Computed values

When cubic lanthanum aluminate (+2.25% shear strain between [001] and [110]) is calculated with DFT-PBEsol, the electron effective mass is 0.52 m_e. We ran DFT-PBE on potassium aurate [Cmcm] (+2% uniaxial strain along [001], other dimensions held) (remark: doubtful: the k-points may have missed a band edge, or a crossing of bands) and found that its electron effective mass is 1.19 m_e. When K3Sb2Cl9 [P321] (+3% biaxial strain in the (0001) plane, other dimensions held) is calculated with DFT-r2SCAN, the electron effective mass is 1.00 m_e. We ran DFT-PBEsol on MgGeNP [P3m1] (+2% uniaxial strain along [11-20], other dimensions held) and found that its electron effective mass is 0.29 m_e. We ran DFT-PBEsol on TaScBa2O6 [P4/mmm] (P4/mmm order with 67% unlike pairs) and found that its electron effective mass is 0.58 m_e. We ran DFT-PBEsol on Ge2SiN4 [I-42d] (+2% biaxial strain in the (001) plane, other dimensions held) and found that its electron effective mass is 0.28 m_e. We ran DFT-PBEsol on NiHfO3 [R3c] (remark: doubtful) and found that its electron effective mass is 4.73 m_e. We ran DFT-PBE on SnCO4 [I-4] and found that its electron effective mass is 0.60 m_e. When Mg4PbSeTe4 [R3m] is calculated with DFT-r2SCAN, the electron effective mass is 0.74 m_e. When SnZr2Mg4SiN8 [P1] is calculated with mBJ, the electron effective mass is 0.56 m_e. We ran rev-vdW-DF2 on Si2GeO6 [C2] (+1.6% biaxial strain in the (001) plane) and found that its electron effective mass is 0.52 m_e. We ran DFT-PBEsol on β-silicon nitride (+2% biaxial strain in the (0001) plane) (remark: doubtful) and found that its electron effective mass is 0.82 m_e. In experiments on Si3N4 (amorphous), the electron mass is 0.5 m_e (film, approximate value). We ran DFT-PBEsol on Cd3S3O10 [P2_1] and found that its electron effective mass is 0.86 m_e. When Ca4ZnO5 [I4/mmm] is calculated with DFT-PBE, the electron effective mass is 0.46 m_e. When GaAlP2 [P3m1] is calculated with DFT-PBEsol, the electron effective mass is 0.28 m_e. When a 2D slab of GeBi2Te4 is calculated with DFT-PBEsol, the electron effective mass is 0.10 m_e. When ZnO [F-43m] (+1.8% shear strain between [001] and [110]) is calculated with PBE+D4+U, the electron effective mass is 0.19 m_e. Experiment gives unstrained ZnO (phase not stated) an electron mass of 0.24 m_e (single crystal, bare mass, magnetic field perpendicular to c, cyclotron resonance). When β-TaNO [P2_1/c] (-3% biaxial strain in the (001) plane) is calculated with DFT-PBE, the electron effective mass is 0.65 m_e. When Al2GaYN4 [C2/m] (-1% uniaxial strain along [100]) is calculated with DFT (LDA), the electron effective mass is 0.43 m_e. When Cd2AlNbS6 [R3] is calculated with DFT-PBE, the electron effective mass is 0.33 m_e. We ran DFT-PBEsol on AlGaIn2N4 [I-4] and found that its electron effective mass is 0.12 m_e. When lead metastannate [C2/m] is calculated with DFT-PBEsol, the electron effective mass is 0.35 m_e. When GaInO3 [Cm] is calculated with GLLB-SC, the electron effective mass is 0.27 m_e. When zirconia [P4_2/nmc] (at 7.5 GPa) is calculated with DFT-r2SCAN, the electron effective mass is 0.81 m_e.